Calculated properties

gaseous TiF4(AsH3)⁺, doublet, in loosely held pieces, cation of: (arsine)tetrafluorotitanium / ωB97X-D3(BJ) / stockholder (Hirshfeld) charge on Ti: 0.88 e / least positive fluorine partial atomic charge (Hirshfeld): -0.21 e / Hirshfeld charge of the most positive fluorine atom: -0.18 e / Hirshfeld spin population ρ_spin(Ti): 0.01 / lowest Hirshfeld atomic spin density among the F atoms: 0.00 / most positive spin population of an individual fluorine atom from Hirshfeld analysis: 0.05
gaseous TiCl3I, name: trichloroiodotitanium / ωB97X-D3(BJ) / stockholder (Hirshfeld) charge on Ti: 0.36 e / Hirshfeld charge on each Cl atom: -0.11 e / stockholder (Hirshfeld) charge on I: -0.03 e
gaseous TiMe3, name: trimethyltitanium / ωB97X-D3(BJ) / stockholder (Hirshfeld) charge on Ti: 0.57 e / q_Hirshfeld per Me ligand: -0.19 e / Hirshfeld spin population ρ_spin(Ti): 1.00 / Hirshfeld spin population per CH3 ligand: 0
gaseous TiClBr3⁺, doublet, cation of: tribromochlorotitanium / ωB97X-D3(BJ) / stockholder (Hirshfeld) charge on Ti: 0.46 e / stockholder (Hirshfeld) charge on Cl: 0.03 e / least positive bromine partial atomic charge (Hirshfeld): 0.09 e / Hirshfeld charge of the most positive bromine atom: 0.21 e / Hirshfeld spin population ρ_spin(Ti): -0.03 / Hirshfeld spin population ρ_spin(Cl): 0.01
gaseous TiCl4(NH3), name: amminetetrachlorotitanium / ωB97X-D3(BJ) / stockholder (Hirshfeld) charge on Ti: 0.39 e / least positive chlorine partial atomic charge (Hirshfeld): -0.16 e / Hirshfeld charge of the most positive chlorine atom: -0.15 e / Hirshfeld charge on the NH3 ligand: 0.25 e
gaseous TiMe⁻, triplet, anion of: methyltitanium / ωB97X-D3(BJ) / stockholder (Hirshfeld) charge on Ti: -0.56 e / methyl ligand charge (Hirshfeld): -0.44 e / Hirshfeld spin population ρ_spin(Ti): 1.98 / Hirshfeld spin population on the methyl ligand: 0.02
gaseous TiCl4(NCMe), name: (acetonitrile)tetrachlorotitanium / ωB97X-D3(BJ) / stockholder (Hirshfeld) charge on Ti: 0.39 e / Hirshfeld charge on each Cl atom: -0.15 e / Hirshfeld charge on the acetonitrile ligand: 0.22 e
gaseous TiClBr2⁻, triplet, anion of: dibromochlorotitanium / ωB97X-D3(BJ) / stockholder (Hirshfeld) charge on Ti: 0.14 e / stockholder (Hirshfeld) charge on Cl: -0.36 e / Hirshfeld charge on each Br atom: -0.39 e / Hirshfeld spin population ρ_spin(Ti): 1.88 / Hirshfeld spin population ρ_spin(Cl): 0.02 / Hirshfeld spin population on each Br atom: 0.05